Compound  System  Functional  Remark  Result
Si(001)-(2×1):H surface (termination intact outside the sites involved)  band of the Si-H stretch of SiH2 bonded to Cl and Ge (2 modes per cell) at the reacting site after the step SiH2Cl2(g) → SiH2Cl* + Cl* (at neighbouring atoms of two dimers in one row (bare Ge and bare Ge)), slab model with a cell area of 2.4 nm²  r2SCAN+rVV10  the product may have lower forms  lower end of the band's harmonic frequency range 2188 cm-1; harmonic vibrational frequency of the band's highest mode 2217 cm-1; vibrational wavenumber (harmonic, probing field normal to the surface) 2216 cm-1; ω_harm (E ∥ surface) 2193 cm-1
OH-covered monoclinic HfO2(-111) (2.3 terminal OH nm⁻², 2.3 bridging OH nm⁻²)  band of the C-H stretch of CH bonded to two C (5 modes per cell) at the reacting site after the step OH* + aniline → NHPh* + H2O, slab model with a cell area of 1.3 nm²  r2SCAN+rVV10  such values missed their lab check in r2SCAN+rVV10; the product may have lower forms  lower end of the band's harmonic frequency range 3137 cm-1; harmonic vibrational frequency of the band's highest mode 3183 cm-1; vibrational wavenumber (harmonic, probing field normal to the surface) 3167 cm-1
(101)-oriented alpha-cristobalite SiO2 with 4.9 Q3 Si-OH surface sites per nm²  band of the bend of OH bonded to Hf and Si (mixed with the Si-O stretch of O bonded to Hf and Si; 2 modes per cell) at the reacting site after the step O-HfCl3* + NH3 → O-HfCl2(NH2)* + HCl (earlier: HfCl4 binds at O-H and loses Cl as HCl), slab model with a cell area of 1.6 nm²  r2SCAN+rVV10  such values missed their lab check in r2SCAN+rVV10; the product may have lower forms  lower end of the band's harmonic frequency range 1032 cm-1; harmonic vibrational frequency of the band's highest mode 1057 cm-1; vibrational wavenumber (harmonic, probing field normal to the surface) 1053 cm-1; ω_harm (E ∥ surface) 1035 cm-1
(0001)-oriented β-Si3N4 with 6.0 NH2 and 6.0 NH surface species per nm²  band of the antisymmetric N-H stretch of weakly hydrogen-bonded NH2 bonded to Si (4 modes per cell) at the reacting site after the step N-H* + MoF6 → N-MoF5* + HF, slab model with a cell area of 1.5 nm²  r2SCAN+rVV10  such values missed their lab check in r2SCAN+rVV10; the product may have lower forms  lower end of the band's harmonic frequency range 3586 cm-1; harmonic vibrational frequency of the band's highest mode 3634 cm-1
Ge(100)-(2×1) surface made up of H–Ge–Ge–OH dimers with all OH groups on one side of the row  band of the rock of CH3 bonded to N (mixed with the antisymmetric deformation of CH3 bonded to N; the highest in wavenumber of 3 such; 3 modes per cell) at the reacting site after the step O-H* + Hf(NMe2)4 → O-Hf(NMe2)3* + HNMe2, slab model with a cell area of 1.3 nm²  r2SCAN+rVV10  the product may have lower forms  lower end of the band's harmonic frequency range 1265 cm-1; harmonic vibrational frequency of the band's highest mode 1282 cm-1; vibrational wavenumber (harmonic, probing field normal to the surface) 1282 cm-1; ω_harm (E ∥ surface) 1275 cm-1
hydroxylated α-Al2O3(0001), with 15.3 bridging OH per nm²  band of the symmetric C-H stretch of CH3 bonded to Si (3 modes per cell) at the reacting site after the step O-H* + SiMe3(NMe2) → O-SiMe3* + HNMe2, 1.4 nm² cell  r2SCAN+rVV10  such values missed their lab check in r2SCAN+rVV10; the product may have lower forms  lower end of the band's harmonic frequency range 2995 cm-1; harmonic vibrational frequency of the band's highest mode 3008 cm-1; vibrational wavenumber (harmonic, probing field normal to the surface) 3007 cm-1; ω_harm (E ∥ surface) 2996 cm-1